Formula; Space group; Theory; Strong-absorption edge at α = 10 × 10⁴ cm⁻¹ [eV]; 589 nm reflectivity [%]; Refractive index n (λ = 589 nm); Absorption index k at 589 nm; Refractive index n (λ = 193 nm); Absorption index k at 193 nm
potassium hexafluorotantalate(V); R-3m, #166; HSE06 hybrid DFT; 8.742; 2.908; 1.411; 0.000; 1.525; 0.000